Computed values

LaYBi2 (R-3m), (11-20) surface, 4.5 Å film / DFT (LDA) / ionization potential 4.30 eV